crystal; space group; case; functional; remark; result; observed
Fe3AlInSi3; P-1, triclinic; +2% biaxial strain in the (001) plane, other dimensions held; r2SCAN; doubtful: two programs disagree under PBEsol; energy relative to the unstrained cell 12.33 meV/atom; -
NbPt2SSe5; P3m1, trigonal; -; LDA; -; density of states within about 0.2 eV of the Fermi level 0.308 states/eV per atom; -
Ni6Al5Ge; Cmmm; -; PBEsol; -; volume 12 Å³ per atom; -
TiAg2Al5; I4/mmm, tetragonal; -; r2SCAN; -; formation energy -0.2 eV per atom; -
Ca2Ta2O7; Fd-3m; -0.8% uniaxial strain along [111]; HSE06; -; "theoretical smallest direct gap 3.760 eV; hole mass (harmonic mean over directions) 1.650 m_e; energy relative to the unstrained cell 0.830 meV/atom; uniaxial stress, positive in tension -2.345 GPa"; -
AlCrNi2C; P4/mmm; -; PBEsol; -; magnetic moment 0.1 μB per atom; -
Al3B4N6As; R3m, rhombohedral; -; TPSS; -; density of states within about 0.4 eV of the Fermi level 0.061 states/eV per atom; -
Sc2CoAl4Ge2; I4/mmm, tetragonal; -; HSE06; -; density of states within about 0.2 eV of the Fermi level 0.190 states/eV per atom; -
Ta4W3Ru; Pmmm, orthorhombic; -; MACE-MPA-0 (machine-learned potential); -; volume 17 Å³ per atom; -
PdTeO3; P2_1/m, monoclinic; -; r²SCAN+rVV10; -; "shortest distance from Te to its first shell of neighbours 1.891 Å; longest distance from Te to its first shell of neighbours 1.962 Å"; -
BaSrO2; P4/mmm; -; rigid-ion Morse (force field); -; "elastic constant C44 21.49 GPa; Poisson's ratio (Hill average) 0.275; longitudinal speed of sound in a polycrystal 4.399 km/s; transverse speed of sound in a polycrystal 2.451 km/s; elastic Debye temperature 304.3 K"; -
YB6; Pm-3m, cubic; +3% uniaxial strain along [111]; sX-LDA; -; density of states within about 0.2 eV of the Fermi level 0.109 states/eV per atom; -
Sr4N2FBr; R-3m, rhombohedral; -; r2SCAN; -; formation energy -1.8 eV per atom; -
SnSi8C; R3m, rhombohedral; -; PBEsol; -; theoretical band gap 0.0 eV; -
Ba2PbSi2O7; I4/mmm, tetragonal; at 10 GPa; r2SCAN; -; "lattice constant a 3.740 Å; lattice constant c 19.92 Å; density 7.747 g/cm³; mean distance to the nearest neighbour 2.012 Å; mean distance from the Si site to its 6 nearest neighbours 1.836 Å"; -
Na2LaScTe4; P2/m, monoclinic; on the lattice of Na2YScTe4; HSE06; -; theoretical band gap 1.5 eV; -
Mg2Be2ZnTe5; R3m, rhombohedral; at 2 GPa; PBEsol; -; volume 22 Å³ per atom; -
Sr2BiNbO6; C2/m, monoclinic; -; SevenNet-0 (machine-learned potential); -; lowest optical phonon at the zone centre (negative if imaginary) -45.82 cm⁻¹; -
Pt7Ag; Fm-3m, cubic; -; GFN1-xTB (tight binding); -; volume 17 Å³ per atom; -
InAlPAs; I41md; -; PBEsol+D3; -; density of states within about 0.2 eV of the Fermi level 0.375 states/eV per atom; -
zinc-blende SnTe; -; -; HSE06; -; theoretical band gap 0.3 eV; SnTe (NaCl type, Fm-3m): band gap 0.18 eV (at L)
PbAgTeF; P4/nmm, tetragonal; -; SOGGA; -; static dielectric constant 55; -
Fe13Ga3; Amm2, orthorhombic; at 2.5 GPa; r2SCAN; -; magnetic moment 2.1 μB per atom; -
ordered Co3Al2.5Ga1.5; Pm, monoclinic; -; PBEsol; -; formation energy -0.4 eV per atom; -